When CaAu2Cl4 (I4/mcm) is calculated with HSE06 (remark: without LO-TO splitting), the highest zone-center phonon is 346 cm⁻¹.